Calculations on an In atom (bonded to 6 O; 2.64 Å from the defect) at an O vacancy holding two H (charge +2; as one H on metal and a hydroxyl; the missing O was bonded to 2 In, 1 Ga and 1 Zn; nearest metals Ga at 1.7 Å, Zn at 2.0 Å, In at 2.6 Å, In at 2.9 Å and Ga at 3.1 Å) in underdense amorphous InGaZnO4 of density 5.53 g/cm³ with LAK on r2SCAN geometries (remark: such values missed their lab check, which had only other elements; a learned potential made the glass) yield a QCC C_Q for In-115 of -451 MHz.